r²SCAN predicts that CsCo2(PO4)2 (I222) has a theoretical E_g (direct) of 0.07 eV.
HSE06 gives Cs2PdI4Cl2 (No. 139) a theoretical E_g (direct) of 0.80 eV.
HSEsol gives Rb2HgF4 (No. 139) a theoretical E_g (direct) of 5.22 eV, a ρ_calc of 5.28 g cm⁻³ and a decomposition energy (negative if stable) of 7 meV per atom.
HSE06 gives Li4SrN2 (No. 141) a theoretical E_g (direct) of 2.13 eV, a ρ_calc of 2.49 g cm⁻³ and a decomposition energy (negative if stable) of -14 meV per atom.
HSE06 gives PbCdInF7 (No. 8) a theoretical E_g (direct) of 6.18 eV and a ρ_calc of 5.85 g cm⁻³.
Experimentally, NaPF6 (Fm-3m) has a density of 2.369 g/cm³ (298 K). HSE06 gives NaPF6 (No. 166) a theoretical E_g (direct) of 9.48 eV, a ρ_calc of 2.84 g cm⁻³ and a decomposition energy (negative if stable) of 44 meV per atom.
r2SCAN+U gives CsCoO2 (No. 4) a theoretical E_g (direct) of 1.89 eV.
HSE06 gives Rb2HfO3 (Cmcm) a theoretical E_g (direct) of 5.08 eV.